Computed values

crystal; symmetry; system; method; remark; absorption onset (α = 1 μm⁻¹) [eV]
NaAgHgO₂; Cc, monoclinic; gap: HSE06, wavelength: 589, thickness: 500; r2SCAN+rVV10 with independent particles and HSE06's gap, where absorption reaches 1 per μm; by direct transitions alone, 0.46 eV above the indirect gap; 1.85
Ba₃SiO₃; I-42m, tetragonal; gap: HSE06, wavelength: 808, thickness: 500; r2SCAN with independent particles and HSE06's gap, where absorption reaches 1 per μm; -; 1.23
CsTaB2O6; Amm2; gap: HSE06, wavelength: 589, thickness: 500; r2SCAN with independent particles and HSE06's gap, where absorption reaches 1 per μm; by direct transitions alone, 0.59 eV above the indirect gap; 5.42
Hg2PtI6; P-1; gap: HSE06, wavelength: 589, thickness: 500; r2SCAN with independent particles and HSE06's gap, where absorption reaches 1 per μm; by direct transitions alone, 0.37 eV above the indirect gap; 2.41
TlCa₂TaO₆; P2₁/c, monoclinic; gap: HSE06, wavelength: 589, thickness: 500; r2SCAN+rVV10 with independent particles and HSE06's gap, where absorption reaches 1 per μm; by direct transitions alone, 0.45 eV above the indirect gap; 4.27
Ba₂CdO₂S; R3m, rhombohedral; gap: HSE06, wavelength: 589, thickness: 500; r2SCAN with independent particles and HSE06's gap, where absorption reaches 1 per μm; by direct transitions alone, 0.07 eV above the indirect gap; 3.15
SrCuSF; P4/nmm, tetragonal; gap: HSE06, wavelength: 589, thickness: 500; r2SCAN+rVV10 with independent particles and HSE06's gap, where absorption reaches 1 per μm; -; 3.02
Rb₂Sn₂O₃; I2₁3, cubic; gap: G0W0, wavelength: 450, thickness: 500; r2SCAN+rVV10 with independent particles and G0W0's gap, where absorption reaches 1 per μm; by direct transitions alone, 0.04 eV above the indirect gap; 2.86
Li3FeNbO5; Cm; gap: HSE06, wavelength: 589, thickness: 500; r2SCAN+U with independent particles and HSE06's gap, where absorption reaches 1 per μm; by direct transitions alone, 1.01 eV above the indirect gap; 3.19
rubidium indium diselenide; I4/mcm, tetragonal; gap: HSE06, wavelength: 589, thickness: 500; r2SCAN+rVV10 with independent particles and HSE06's gap, where absorption reaches 1 per μm; -; 2.75
LiVO₂; I4₁/amd, tetragonal; gap: HSE06, wavelength: 589, thickness: 500; r2SCAN+U with independent particles and HSE06's gap, where absorption reaches 1 per μm; by direct transitions alone, 0.18 eV above the indirect gap; 2.87
Na₂CaH₄; Cmmm, orthorhombic; gap: G0W0, wavelength: 589, thickness: 500; r2SCAN with independent particles and G0W0's gap, where absorption reaches 1 per μm; by direct transitions alone, 1.18 eV above the indirect gap; 4.98
CdAs; P42/mnm; gap: HSE06, wavelength: 589, thickness: 500; r2SCAN+rVV10 with independent particles and HSE06's gap, where absorption reaches 1 per μm; -; 0.52
cesium tetraiodocadmate; C222₁, orthorhombic; gap: HSE06, wavelength: 589, thickness: 500; r2SCAN+rVV10 with independent particles and HSE06's gap, where absorption reaches 1 per μm; -; 4.11
KCuMn₂O₆; C2/m, monoclinic; gap: HSE06, wavelength: 589, thickness: 500; r2SCAN+U with independent particles and HSE06's gap, where absorption reaches 1 per μm; by direct transitions alone, 0.15 eV above the indirect gap; 3.04
zinc hexafluorostannate; R-3, rhombohedral; gap: HSE06, wavelength: 589, thickness: 500; r2SCAN with independent particles and HSE06's gap, where absorption reaches 1 per μm; -; 7.02
calcium sulfate; Fmm2, orthorhombic; gap: HSE06, wavelength: 589, thickness: 500; r2SCAN with independent particles and HSE06's gap, where absorption reaches 1 per μm; by direct transitions alone, 0.86 eV above the indirect gap; 8.87
(C₄H₆O₂)(Br₂); P-1, triclinic; gap: HSE06, wavelength: 589, thickness: 500; r2SCAN+D4 with independent particles and HSE06's gap, where absorption reaches 1 per μm; by direct transitions alone, 0.05 eV above the indirect gap; 3.38
indium disilicate; C2/m, monoclinic; gap: HSE06, wavelength: 589, thickness: 500; r2SCAN with independent particles and HSE06's gap, where absorption reaches 1 per μm; by direct transitions alone, 0.21 eV above the indirect gap; 4.93
Na₂NiFeO₄; P-1, triclinic; gap: own, wavelength: 589, thickness: 500; r2SCAN+U with independent particles and r2SCAN+U's gap, where absorption reaches 1 per μm; by direct transitions alone, 0.19 eV above the indirect gap; 0.95
Al₃RhO₆; R-3, rhombohedral; gap: HSE06, wavelength: 589, thickness: 500; r2SCAN+rVV10 with independent particles and HSE06's gap, where absorption reaches 1 per μm; by direct transitions alone, 0.02 eV above the indirect gap; 4.48
Cs₂P₃; Fmmm, orthorhombic; gap: HSE06, wavelength: 589, thickness: 500; r2SCAN with independent particles and HSE06's gap, where absorption reaches 1 per μm; by direct transitions alone, 0.43 eV above the indirect gap; 1.81
YTh2SiN5; P4/ncc; gap: G0W0, wavelength: 589, thickness: 500; r2SCAN with independent particles and G0W0's gap, where absorption reaches 1 per μm; by direct transitions alone, 0.12 eV above the indirect gap; 3.11
PbLuCuS₃; Cmcm, orthorhombic; gap: HSE06, wavelength: 589, thickness: 500; r2SCAN+rVV10 with independent particles and HSE06's gap, where absorption reaches 1 per μm; by direct transitions alone, 0.41 eV above the indirect gap; 2.72